First-principles data

At the DFT-r2SCAN level, ScZrMoTc3 (R3m) shows an E_form of -0.28 eV atom⁻¹.
According to r2SCAN+rVV10, LiAuO2 (C2/m) has a density of 8.89 g/cm³, an energy relative to the most stable decomposition products of 79 meV per atom and a cohesive energy of the solid of 3.75 eV atom⁻¹.
At the PBEsol, with HSE06's band energies level, K2MgH4 (I4/mmm) (carriers: holes) shows a μp along the axis of maximum hole mobility, from full matrix elements of 16 cm²/(V s), an in-plane hole mobility (ab plane of a tetragonal, trigonal or hexagonal crystal) of 16 cm²/(V s), a hole mobility μh along the tetragonal, trigonal or hexagonal c axis of 3 cm²/(V s), a weighted hole mobility μ(m*_DOS/me)^(3/2) of 66 cm²/(V s), a τm (holes) of 12 fs and a magnitude of the Seebeck coefficient at a hole concentration of 10¹⁸ cm⁻³ in that model of 690 uV/K.
According to PBEsol, fully quasi-harmonic, ScZr (C2/m) has a fully quasi-harmonic average linear thermal expansivity at 300 K using the PBEsol functional of 7.1 ×10⁻⁶ K⁻¹.
At the DFT-HSE06 level, PbFCl-type lanthanum oxide chloride shows a computed band gap of 5.70 eV.
According to DFT-r2SCAN, RbSeO2F (Pna21) (no spin) has a density of 3.92 g/cm³ and a cohesive energy of the solid of 3.62 eV atom⁻¹.
At the DFT-r2SCAN level, BaPtSi3 (I4mm) shows an electrical resistivity of a square nanowire 8 nm wide at 300 K (r2SCAN) of 38.9 μΩ cm.
According to DFT-HSE06, La2(N2)(CN2) (R-3m) has a computed band gap of 1.77 eV.
According to DFT-r2SCAN, Mg3In2N (P-3m1) has an E_form of -0.38 eV atom⁻¹.
At the DFT-r2SCAN level, K3CuMo2O8 (C2/c) shows a computed band gap of 2.05 eV.
According to DFT-r2SCAN, InSn2I5 (I4/mcm) has a density of 5.27 g/cm³, an energy relative to the most stable decomposition products of 29 meV per atom and a cohesive energy of the solid of 2.41 eV atom⁻¹.
According to r2SCAN+rVV10, averaged at 300 K, RaZn2As2 (I4/mmm) has an avg. mh* of 0.34 m0.
According to r2SCAN+rVV10, GeSb (P-3m1) has a density of 6.76 g/cm³, an energy relative to the most stable decomposition products of 181 meV per atom, a cohesive energy of the solid of 3.25 eV atom⁻¹ and a DOS at EF of 0.43 per eV per atom.
According to DFT-r2SCAN, sodium bismuth tetrafluoride (I41/a) has a hole effective mass in the heaviest direction of 5.95 m0, a splitting between the top two valence bands at the VBM of 0.75 eV, a smallest splitting between the lowest and next conduction bands near the conduction band minimum of 0.72 eV, a minimum splitting between the top two valence bands near the VBM of 0.15 eV, an averaged effective mass of the heavier carrier type (electron or hole) of 4.46 m0 and a ratio of the larger to the smaller of the average electron and hole effective masses of 3.75.
At the DFT-r2SCAN level, La2Be2O5 (C2/c) shows an ε∞ of 4.23, a lowest optical phonon frequency ω_opt(Γ) of 56 cm-1, a highest optical phonon frequency for q → 0 including the nonanalytic term of 909 cm-1, an ω_min of the polar optical modes of 56 cm-1 and a birefringence Δn at zero frequency of 2.69.
At the r2SCAN+D4, averaged at 300 K level, bismuth(III) iodide (C2/m) shows an avg. mh* of 2.07 m0.